DFT results

LiMg4PdAu2 (R-3m) | r2SCAN | N(EF) including spin-orbit coupling: 0.29 per eV per atom
Br₈Cd₃Rb₂ (C2/m, No. 12) | r²SCAN+rVV10 | energy above the ground-state hull: 44 meV atom⁻¹ | cohesive energy per atom: 2.67 eV per atom | ρ: 4.23 g/cm^3
F₂OTe (P2₁, No. 4) | r²SCAN+rVV10 | electron m* at 15° relative to [101̄]: 0.89 m₀ | electron m* at 18° relative to [101]: 3.0 m₀ | electron effective mass along the b axis: 3.6 m₀
B₂FeW₂ (P4/mbm, No. 127) | r2SCAN | modulus of elasticity in shear: 198 GPa | modulus of elasticity: 492 GPa | ν: 0.24 | ρ: 14.1 g/cm^3 | bulk modulus: 318 GPa | AU: 0.29